Within r2SCAN+rVV10, amorphous Al55Hf45 oxide (remark: a learned potential made the glass) is found to have a harmonic heat capacity (100 K) of 0.138 J/(g K), a harmonic heat capacity (150 K) of 0.220 J/(g K), a harmonic heat capacity (200 K) of 0.290 J/(g K), a harmonic heat capacity (250 K) of 0.345 J/(g K), a harmonic heat capacity (300 K) of 0.387 J/(g K) and a harmonic heat capacity (400 K) of 0.444 J/(g K).
amorphous Zr63Ti24Al13 (at.%) was studied in r²SCAN (remark: a learned potential made the glass), where its harmonic heat capacity (100 K) equals 0.227 J/(g K), its harmonic heat capacity (150 K) equals 0.280 J/(g K), its harmonic heat capacity (200 K) equals 0.305 J/(g K), its harmonic heat capacity (250 K) equals 0.318 J/(g K), its harmonic heat capacity (300 K) equals 0.325 J/(g K) and its harmonic heat capacity (400 K) equals 0.333 J/(g K).
Within r2SCAN+rVV10, amorphous La2O3–Al2O3 (52 mol% La2O3, 48 mol% Al2O3) (remark: a learned potential made the glass) is found to have a harmonic heat capacity (100 K) of 0.188 J/(g K), a harmonic heat capacity (150 K) of 0.275 J/(g K), a harmonic heat capacity (200 K) of 0.341 J/(g K), a harmonic heat capacity (250 K) of 0.391 J/(g K), a harmonic heat capacity (300 K) of 0.428 J/(g K) and a harmonic heat capacity (400 K) of 0.477 J/(g K).
amorphous SiO2–P2O5 (90.1 mol% SiO2, 9.9 mol% P2O5) was studied in r2SCAN+rVV10 (remark: a learned potential made the glass), where its harmonic heat capacity (100 K) equals 0.262 J/(g K), its harmonic heat capacity (150 K) equals 0.409 J/(g K), its harmonic heat capacity (200 K) equals 0.535 J/(g K), its harmonic heat capacity (250 K) equals 0.641 J/(g K), its harmonic heat capacity (300 K) equals 0.731 J/(g K) and its harmonic heat capacity (400 K) equals 0.869 J/(g K).
Within r2SCAN+rVV10, amorphous Ta63Ga37 oxide (remark: a learned potential made the glass) is found to have a harmonic heat capacity (500 K) of 0.394 J/(g K) and a harmonic heat capacity (600 K) of 0.409 J/(g K).
amorphous TiO2–HfO2 (92 mol% TiO2, 8 mol% HfO2) was studied in r2SCAN+rVV10 (remark: a learned potential made the glass), where its harmonic heat capacity (100 K) equals 0.215 J/(g K), its harmonic heat capacity (150 K) equals 0.351 J/(g K), its harmonic heat capacity (200 K) equals 0.460 J/(g K), its harmonic heat capacity (250 K) equals 0.542 J/(g K), its harmonic heat capacity (300 K) equals 0.603 J/(g K) and its harmonic heat capacity (400 K) equals 0.682 J/(g K).
Within r2SCAN+rVV10, amorphous Zn67Ga26In7 oxide (remark: a learned potential made the glass) is found to have a harmonic heat capacity (500 K) of 0.553 J/(g K) and a harmonic heat capacity (600 K) of 0.569 J/(g K).
Within r2SCAN+rVV10, amorphous ZnO–HfO2–Ga2O3 (75.6 mol% ZnO, 20.7 mol% HfO2, 3.6 mol% Ga2O3) (remark: a learned potential made the glass) is found to have a harmonic heat capacity (500 K) of 0.469 J/(g K) and a harmonic heat capacity (600 K) of 0.482 J/(g K).
amorphous Hf0.61La0.39O0.92N0.59 was studied in r2SCAN+rVV10 (remark: a learned potential made the glass), where its harmonic heat capacity (100 K) equals 0.129 J/(g K), its harmonic heat capacity (150 K) equals 0.181 J/(g K), its harmonic heat capacity (200 K) equals 0.220 J/(g K), its harmonic heat capacity (250 K) equals 0.248 J/(g K), its harmonic heat capacity (300 K) equals 0.268 J/(g K) and its harmonic heat capacity (400 K) equals 0.293 J/(g K).
Within r²SCAN, amorphous W73Ni27 (at.%) (remark: a learned potential made the glass; some cells are partly ordered) is found to have a harmonic heat capacity (500 K) of 0.163 J/(g K) and a harmonic heat capacity (600 K) of 0.164 J/(g K).
amorphous Fe41P22Zr19Co18 was studied in r²SCAN (remark: a learned potential made the glass), where its harmonic heat capacity (500 K) equals 0.417 J/(g K) and its harmonic heat capacity (600 K) equals 0.422 J/(g K).
Within r2SCAN+rVV10, amorphous Ge26Sb35Se39 (at.%) (remark: a learned potential made the glass) is found to have a harmonic heat capacity (500 K) of 0.266 J/(g K) and a harmonic heat capacity (600 K) of 0.267 J/(g K).